Calculated properties

1. amorphous InGaZnO4 (cooled at 3 K/ps), O atom (bonded to 1 In, 1 Ga and 2 Zn; to 1 In, 1 Ga and 1 Zn without the defect; 2.92 Å from the defect) at an O vacancy holding one H (charge +1; as H on metal; the missing O was bonded to 1 In, 1 Ga and 2 Zn; nearest metals Zn at 1.7 Å, Zn at 1.8 Å, Ga at 2.1 Å, In at 3.0 Å and Zn at 3.2 Å): HSE06 on r²SCAN geometries (remark: such values missed their lab check; a learned potential made the glass; includes a lasting rearrangement of the glass) electric quadrupole coupling constant C_Q of the O-17 nucleus -2.35 MHz